SnCaSr [Pnma, No. 62] | DD-RSH-CAM with spin-orbit coupling | offset of the lowest direct gap above the band gap calculated with DD-RSH-CAM: 0.00 eV
tetragonal ZrOS [P4/nmm, No. 129] | DD-RSH-CAM with spin-orbit coupling | offset of the lowest direct gap above the band gap calculated with DD-RSH-CAM: 0.00 eV
CdGeO3 ilmenite [R-3] | DD-RSH-CAM with spin-orbit coupling | offset of the lowest direct gap above the band gap calculated with DD-RSH-CAM: 0.13 eV
Ga2GeTe [I-42d, No. 122] | DD-RSH-CAM with spin-orbit coupling | offset of the lowest direct gap above the band gap calculated with DD-RSH-CAM: 0.00 eV